Calculations on the (0001) facet of hexagonal MnFe3 [#194] (5.8 Å thick film) with PBEsol+DMFT yield a maximum dynamically screened moment of a d shell in the paramagnetic state of 3.789 μB and a max. instantaneous d moment of 3.891 μB. With rev-vdW-DF2, we obtain for neutral B_C (site 1 of 3) in orthorhombic BeB2C2 [#59] (simulation box of 40 atoms) a calculated gap between the highest occupied and lowest unoccupied levels of 0.000 eV. Calculations on the (0001) facet of rhombohedral VMo6 [#166] (12.6 Å thick film) with HISS yield a calculated band gap of 0.0 eV. With DFT-HSE06, we obtain for the (110) surface of Mg2Cr2O7 [C2/m] (9.9 Å film) (remark: doubtful: it includes the strain energy of another functional's geometry) a surface energy σ of 0.2 J m⁻². With optPBE-vdW, we obtain for neutral O_i in tetragonal CoPdNi2 [#119] (simulation box of 32 atoms) (remark: doubtful) a net spin magnetic moment per cell of 26.47 μB. With DFT-r2SCAN, we obtain for neutral Ca_i in tetragonal Ba2CaAu [#123] (simulation box of 32 atoms) a near-Fermi-level density of states (DOS, window half-width ≈ 0.4 eV) of 0.977 states/eV per atom. Calculations on Sb_S (site 2 of 3) in monoclinic Zn6S3Se2Te [#8] (substitution level 1/9) with DFT-r2SCAN yield a substitution energy E_sub of 2.8 eV. Calculations on neutral V_Ti in trigonal Zr3Ti3GeSi2 [#157] (simulation box of 27 atoms) with TASK yield a near-Fermi-level density of states (DOS, window half-width ≈ 0.4 eV) of 0.699 states/eV per atom. With DFT-PBEsol, we obtain for neutral Ag_i in tetragonal Ba2PdAg3Sb4 [#115] (simulation box of 30 atoms) (remark: doubtful) a near-Fermi-level density of states (DOS, window half-width ≈ 0.4 eV) of 0.349 states/eV per atom. With DFT-HSE06, we obtain for Ag7Al3 [P-1] a calculated band gap of 0.0 eV. With DFT-r2SCAN, we obtain for the (11-20) facet of trigonal Ca2MgO3 [#164] (4.9 Å thick film) a surface energy σ of 1.8 J m⁻². With DFT-HSE06, we obtain for a neutral Te vacancy in Cd2ZnS2Te [Cm] (36-atom cell) a calculated maximum bandgap in the neighbourhood of the Fermi energy of 1.890 eV and a calculated gap between the highest occupied and lowest unoccupied levels of 1.890 eV. Calculations on Hf_Ti in tetragonal Ag4TiTe4 [#121] (substitution level 1/4) with vdW-DF-cx (remark: doubtful: it includes the strain energy of another functional's geometry) yield a substitution energy E_sub of -0.4 eV. Calculations on Cl substituting for Te (3-fold site) in a sheet of As2Te3 (16.7% Cl) with DFT-PBEsol (remark: doubtful) yield a net spin magnetic moment per cell of 0.419 μB and a max. atomic spin moment m_s of 0.087 μB. With DFT-PBEsol, we obtain for cubic Sc2Ni6B [#225] (remark: doubtful: the cell is unstable against strain in DFT) an elastic tensor component C11 of 238.8 GPa, an elastic tensor component C12 of 150.7 GPa and an elastic tensor component C44 of -21.14 GPa. Calculations on Zr7In [Fm-3m] with DFT-r2SCAN yield a near-Fermi-level density of states (DOS, window half-width ≈ 0.4 eV) of 1.289 states/eV per atom.